Computed values

free pair of neutral boron and antimony atoms, state: lowest found, energy reference: free atoms
functional: scalar-relativistic MP2
remark: not checked against measurements
interaction potential at an internuclear distance of 0.125 Å: 11575.7 eV
interaction potential at an internuclear distance of 0.15 Å: 8440.1 eV
interaction potential at an internuclear distance of 0.2 Å: 4966.6 eV
interaction potential at an internuclear distance of 0.25 Å: 3118.5 eV
interaction potential at an internuclear distance of 0.3 Å: 2050.4 eV
interaction potential at an internuclear distance of 0.35 Å: 1412.7 eV

gaseous Ta(NEt)I3, name: (ethylimido)triiodotantalum
functional: B2GP-PLYP-D3(BJ)//ωB97X-D3(BJ)
remark: not checked against measurements
vertical ionization energy: 9.09 eV
adiabatic ionisation energy: 8.91 eV
EA (adiabatic): 1.45 eV